DFT results

Compound, Space group, Theory, Result
CaCoP (calcium cobalt phosphide), P2₁3, r2SCAN, interband contribution to ε2 at 0.5 eV 35; interband contribution to ε2 at 0.75 eV 52; interband contribution to ε2 at 1 eV 40; interband contribution to ε2 at 1.25 eV 27; interband contribution to ε2 at 1.5 eV 24; interband contribution to ε2 at 2 eV 14
AsTe₅Zr₄, C2/m, r²SCAN+rVV10, interband contribution to ε2 at 0.5 eV 14; interband contribution to ε2 at 0.75 eV 7.7; interband contribution to ε2 at 1 eV 13; interband contribution to ε2 at 1.25 eV 21; interband contribution to ε2 at 1.5 eV 22; interband contribution to ε2 at 2 eV 13
V₃CrMn₄ intermetallic, P4/mmm, r2SCAN, interband contribution to ε2 at 0.5 eV 37; interband contribution to ε2 at 0.75 eV 16; interband contribution to ε2 at 1 eV 12; interband contribution to ε2 at 1.25 eV 17; interband contribution to ε2 at 1.5 eV 22; interband contribution to ε2 at 2 eV 18
Ir₄InB₄ (iridium indium boride), P4₂/n, r2SCAN, interband contribution to ε2 at 0.5 eV 36; interband contribution to ε2 at 0.75 eV 31; interband contribution to ε2 at 1 eV 21; interband contribution to ε2 at 1.25 eV 20; interband contribution to ε2 at 1.5 eV 18; interband contribution to ε2 at 2 eV 17
CN₂Ti₈, C2/m, r2SCAN, interband contribution to ε2 at 0.5 eV 69; interband contribution to ε2 at 0.75 eV 43; interband contribution to ε2 at 1 eV 31; interband contribution to ε2 at 1.25 eV 25; interband contribution to ε2 at 1.5 eV 23; interband contribution to ε2 at 2 eV 20
Mg₂RuIrP₂ (magnesium ruthenium iridium phosphide), Ibam, r2SCAN, interband contribution to ε2 at 3 eV 12; interband contribution to ε2 at 5 eV 8.1
Y2Ni3AuSn4, P-4m2, r2SCAN, interband contribution to ε2 at 0.5 eV 34; interband contribution to ε2 at 0.75 eV 34; interband contribution to ε2 at 1 eV 26; interband contribution to ε2 at 1.25 eV 17; interband contribution to ε2 at 1.5 eV 16; interband contribution to ε2 at 2 eV 14
Ta₅Ru₆Zn intermetallic, Cmmm, r2SCAN, interband contribution to ε2 at 3 eV 29; interband contribution to ε2 at 5 eV 16
TiWB (titanium tungsten boride), Fmmm, r2SCAN, interband contribution to ε2 at 0.5 eV 42; interband contribution to ε2 at 0.75 eV 32; interband contribution to ε2 at 1 eV 31; interband contribution to ε2 at 1.25 eV 28; interband contribution to ε2 at 1.5 eV 24; interband contribution to ε2 at 2 eV 24
HfRu₆Al₅ intermetallic, Immm, r2SCAN, interband contribution to ε2 at 0.5 eV 87; interband contribution to ε2 at 0.75 eV 45; interband contribution to ε2 at 1 eV 26; interband contribution to ε2 at 1.25 eV 14; interband contribution to ε2 at 1.5 eV 9.1; interband contribution to ε2 at 2 eV 7.5
Sc₃Nb₂WC₆ (scandium niobium tungsten carbide), C2/m, r2SCAN, interband contribution to ε2 at 0.5 eV 15; interband contribution to ε2 at 0.75 eV 13; interband contribution to ε2 at 1 eV 11; interband contribution to ε2 at 1.25 eV 14; interband contribution to ε2 at 1.5 eV 19; interband contribution to ε2 at 2 eV 17
GdPt₄In intermetallic, F4̄3m, r2SCAN, interband contribution to ε2 at 3 eV 15; interband contribution to ε2 at 5 eV 8.9
Ag₃Ga₂Al₄ intermetallic, P1̄, r2SCAN, interband contribution to ε2 at 3 eV 12; interband contribution to ε2 at 5 eV 2.6
Ca2Yb(BO3)2, C2/m, r2SCAN, interband contribution to ε2 at 3 eV 0.99; interband contribution to ε2 at 5 eV 0.24
WMnIr₆ intermetallic, P4/mmm, r2SCAN, interband contribution to ε2 at 0.5 eV 85; interband contribution to ε2 at 0.75 eV 57; interband contribution to ε2 at 1 eV 41; interband contribution to ε2 at 1.25 eV 43; interband contribution to ε2 at 1.5 eV 37; interband contribution to ε2 at 2 eV 46
InSnTe3, C2/m, r²SCAN+rVV10, interband contribution to ε2 at 3 eV 16; interband contribution to ε2 at 5 eV 5.9
BaIn₂Sn₈ intermetallic, C2/m, r2SCAN, interband contribution to ε2 at 0.5 eV 100; interband contribution to ε2 at 0.75 eV 74; interband contribution to ε2 at 1 eV 64; interband contribution to ε2 at 1.25 eV 55; interband contribution to ε2 at 1.5 eV 42; interband contribution to ε2 at 2 eV 28
SmCuSn, P63mc, r2SCAN, interband contribution to ε2 at 0.5 eV 0.97; interband contribution to ε2 at 0.75 eV 10; interband contribution to ε2 at 1 eV 21; interband contribution to ε2 at 1.25 eV 19; interband contribution to ε2 at 1.5 eV 18; interband contribution to ε2 at 2 eV 30
Mn₆RuPt intermetallic, P4/mmm, r2SCAN, interband contribution to ε2 at 3 eV 15; interband contribution to ε2 at 5 eV 8.6
ScFe₃B₂ (scandium iron boride), P6/mmm, r2SCAN, interband contribution to ε2 at 3 eV 12; interband contribution to ε2 at 5 eV 9.1
Hf₂Pd₂Ga₃ intermetallic, C2/m, r2SCAN, interband contribution to ε2 at 0.5 eV 33; interband contribution to ε2 at 0.75 eV 36; interband contribution to ε2 at 1 eV 32; interband contribution to ε2 at 1.25 eV 27; interband contribution to ε2 at 1.5 eV 31; interband contribution to ε2 at 2 eV 26
Ca₂Au₂GaAl₃ intermetallic, Cm, r2SCAN, interband contribution to ε2 at 3 eV 16; interband contribution to ε2 at 5 eV 4.9
AgBi₂S₄ (silver bismuth sulfide), Fd3̄m, r²SCAN+rVV10, interband contribution to ε2 at 0.5 eV 13; interband contribution to ε2 at 0.75 eV 4.8; interband contribution to ε2 at 1 eV 3.3; interband contribution to ε2 at 1.25 eV 2.7; interband contribution to ε2 at 1.5 eV 3.7; interband contribution to ε2 at 2 eV 3.4
SbSn₂Te, I4₁/amd, r²SCAN+rVV10, interband contribution to ε2 at 0.5 eV 51; interband contribution to ε2 at 0.75 eV 28; interband contribution to ε2 at 1 eV 22; interband contribution to ε2 at 1.25 eV 58; interband contribution to ε2 at 1.5 eV 64; interband contribution to ε2 at 2 eV 31